Calculated properties

compound	functional	calculated energy gap [eV]
Ruddlesden-Popper Ba₂O₄Sn	HSE06 hybrid DFT	4.37